Computed values

At the r2SCAN level, Cu diffusion by exchange with a vacancy in molybdenum monocarbide (P-6m2, #187) (substituting for Mo, as a complex with a vacant Mo site) (remark: not checked against measurements; activation energies built on it missed their lab check) shows a migration barrier (within the (001) plane) of 2.69 eV, a upper bound on the migration barrier (in all three dimensions) of 3.48 eV and a top of the highest hop in which the guest moves (above the lowest guest-vacancy pair) of 1.54 eV.
At the RPBE on r²SCAN geometries level, Ti migration by the vacancy mechanism in W2C (P-31m) (on W's site, paired with a vacancy of W) (remark: not checked against measurements; activation energies built on it missed their lab check) shows a migration barrier (along [001]) of 3.03 eV, a upper bound on the migration barrier (in all three dimensions) of 3.16 eV and a top of the highest hop in which the guest moves (above the lowest guest-vacancy pair) of 2.11 eV.